Computed values

isolated H2 molecule on unsupported graphene with a V_6 pore (one hexagon removed) lined by 6 N atoms in place of C, in its physisorption well by r2SCAN+rVV10 (remark: the molecule can also react with the sheet) → maximum displacement d_max of any atom in the sheet 0.00 Å, total m_spin 0.00 Bohr magnetons